First-principles data

| compound | space group | system | theory | remark | result |
|---|---|---|---|---|---|
| MoS3Se5W3 | P3m1 | pressure: 4.5 GPa | r2SCAN+D3(BJ) | without LO-TO splitting | maximum zone-center phonon frequency (no LO-TO splitting) 434 cm^-1 |
| InMgO6SiY | R3 | - | SevenNet-l3i5+D3(BJ) (machine-learned potential) | - | shear modulus (VRH average) 77.60 GPa; Hill Young's modulus E_H 197.8 GPa; largest normal-mode wavenumber at the simulation cell's Brillouin-zone center 742.9 cm^-1; enthalpy of mixing ΔH_mix from the R-3 end members MgY2SiO6 and MgIn2SiO6 10.40 meV per atom; Poisson's ratio (Hill) 0.275; longitudinal wave velocity of the polycrystalline aggregate 6.671 km/s |
| ZrAlSb2 | Amm2 | - | r²SCAN | - | bulk resistivity at room temperature 21 μΩ·cm |
| AlCaPt2Ti | I-4m2 | - | DFT-LDA | - | heat of formation -0.9 eV per atom |